- one Al adatom at the triangular-microfaceted B step of the Pt(111) surface: RPBE (remark: the same calculation in r2SCAN+rVV10 missed its lab check on barriers) terrace migration energy for hopping, upper terrace 0.250 eV, barrier to adatom hopping along the ascending step edge, on the lower terrace side 0.209 eV, additional step-edge barrier for hopping down, taken as descent saddle energy minus terrace saddle energy 0.180 eV
- amorphous In-Ga oxide (In:Ga = 2:1), O atom (bonded to 2 In and 1 Ga; 3.29 Å from the defect) at an O vacancy (charge 0; the missing O was bonded to 4 In; nearest metals In at 1.6 Å, In at 2.2 Å, In at 2.2 Å, In at 2.6 Å and In at 3.6 Å): r2SCAN (remark: such values missed their lab check; a learned potential made the glass) electric quadrupole coupling constant C_Q of the O-17 nucleus 5.33 MHz, electric-field-gradient (EFG) asymmetry η 0.34
- wurtzite aluminum nitride, Co incorporated on the Al sublattice (Co_Al), charge -1, spin 3/2, about C3v symmetry, nucleus: Al with 4 N at 1.86 to 1.90 Å, 3.07 Å from the atom with the most spin, mean of 3 alike: r2SCAN on HSE06 geometries (remark: the isotropic part lacks core polarization) a_iso(²⁷Al) 0.84 MHz, ²⁷Al anisotropic hyperfine constant b (A∥ = a + 2b) 0.62 MHz
- five-coordinate site of ScF₃(100), ligand transfer F* + AlCl(CH3)2 → CH3* + AlFCl(CH3), which hands CH3 to a top Sc atom (originally bonded to 5 F; already with 1 CH3 in place of as many F), surface unit cell of 1.62 nm²: r2SCAN+rVV10 (remark: this method missed its lab check on barriers; a higher saddle may lie on the way; a lower path may exist; other bonds change too) activation barrier relative to the adsorbed state 2.12 eV, energy of the transition state relative to the isolated reactants -0.26 eV, activation energy of the reverse reaction, measured from the adsorbed products 0.23 eV
- AlSc (No. 221), vacancy-mediated migration of Mg, on the Al sublattice, in a pair with one Al vacancy: RPBE on r2SCAN geometries (remark: not checked against measurements; the whole cell distorts, so it may depend on the cell's size; an upper bound; activation energies built on it missed their lab check) migration barrier in all three dimensions 2.55 eV, E_saddle,max (solute hops) − E_min (solute–vacancy pair) 2.18 eV
- NbAl₃ (niobium trialuminide) (No. 139), one B atom captured by the Nb monovacancy, 4 Al and 1 Nb around B, counting Nb vacancy formation relative to pure Nb, B supplied by B₂H₆ with loss of H₂: RPBE on rescaled r2SCAN geometries (remark: not checked against measurements; a site further from the vacancy may bind it more) energy of solution ΔE_sol (ZPE not included) 4.29 eV, zero-point-corrected dissolution energy (zero-point term from r²SCAN) 3.95 eV
- clean Ni(111) single-crystal surface, ordered monolayer of the amine C6H7N (R-NH2 → RNH2*, R = phenyl), 4.81 molecules per square nanometre, with 2 in the computational cell: optB88-vdW on rev-vdW-DF2 geometries (remark: not checked against measurements; uncertain by about 0.2 μB) change in spin moment of the ferromagnetic slab upon adsorption -0.3 μB per molecule
- baddeleyite (zirconia), Ta–Cl complex (Ta_Zr–Cl_O), most favourable atomic arrangement for each defect charge: DD-r2SCAN (remark: not checked against measurements) charge-state transition level (+1/0) referenced to the VBM 4.93 eV, linear pressure coefficient of ε(+1/0) − E_VBM 18 meV/GPa, linear pressure coefficient of E_CBM − ε(+1/0) -16 meV/GPa
- wurtzite zinc oxide (No. 186), Na–Ag complex (Na_Zn–Ag_Zn), charge 0, spin 1, about Cs symmetry, nucleus: Zn with 4 O at 1.95 to 1.96 Å, 3.35 Å from the atom with the most spin, mean of 2 alike: r2SCAN on HSE06 geometries (remark: the isotropic part lacks core polarization) a_iso(⁶⁷Zn) -5.99 MHz, axial component (A∥ − A_iso)/2 of the ⁶⁷Zn hyperfine tensor -0.80 MHz
- Ce-substituted Pca2₁ ZrO₂, 12.5% of cation sites, (001) film under +2% biaxial strain, one quasirandom Zr₂₈Ce₄O₆₄ supercell, lowest of the unconstrained polarization-reversal paths found, 32 f.u. reversed: PBEsol (remark: not checked against measurements; the path passes a structure below both polar states) barrier height for polarization switching 12.2 meV per formula unit
- beta-silicon nitride, C–B complex (C_Si–B_Si), spin state with total moment 0 μB for defect charge -1 and 1 μB for defect charge -2: HISS (remark: the pair isn't bound at some charges) ΔQ in the one-dimensional configuration coordinate diagram (-1/-2) 3.41 amu^½ Å, largest single-atom relaxation between charge states -1 and -2 0.49 Å
- zinc-blende ZnSe (No. 216), Pb incorporated on the Zn sublattice (Pb_Zn), charge 0, atom: Se with 3 Zn at 2.43 Å and 1 Pb at 2.85 Å, 2.9 Å from the defect: r2SCAN ΔSCF (remark: such values missed their lab check, which had only other elements) ΔE_B(Se 3d) relative to the perfect crystal -0.42 eV, initial-state Se 3d binding-energy shift with respect to the pristine crystal -0.28 eV, screening contribution to the Se 3d binding-energy shift with respect to the pristine crystal -0.14 eV
- RuSi (ruthenium monosilicide) (No. 221), vacancy-mediated migration of Ni, on the Ru sublattice, in a pair with one Ru vacancy: optB86b-vdW on r2SCAN geometries (remark: not checked against measurements) solute–vacancy binding enthalpy at 0 K (positive when the pair is bound) 0.25 eV
- rock-salt lead selenide (No. 225), N in an interstitial position (Nᵢ), each chemical potential set to the energy per atom of the pure element: r2SCAN+rVV10 with HSE06 band edges (remark: a lower state may be missing; not checked against measurements) defect formation energy at mid-gap 2.80 eV, preferred defect charge q with the electron chemical potential at mid-gap -1 e
- Zn4SeS3 (P-43m), Cd on Zn's site, an ordered alloy, in the growth that favours it most, with chemical potentials relative to the elements of -1.53 eV for Cd and -1.7 eV for Zn: r2SCAN with HSE06 band edges (remark: not checked against measurements) E_f(q = 0, E_F = E_VBM) 0.28 eV, E_f(q = -1, E_F = E_VBM) 4.26 eV
- surface-fluorinated β-Ga₂O₃(010), 11.6 F nm⁻², ligand transfer F* + Al(C2H5)3 → C2H5* + AlF(C2H5)2, which hands C2H5 to a top Ga atom (originally bonded to 3 F and 2 O), surface unit cell of 1.37 nm²: ωB97M-V//r2SCAN+rVV10 (remark: r2SCAN+rVV10 missed its lab check on barriers; a more strongly bound state lies off this path; the saddle may be that of another motion; the surface is metastable, as it has a lower form) E_a,overall (largest rise from any state to a later one, incl. desorption) 1.88 eV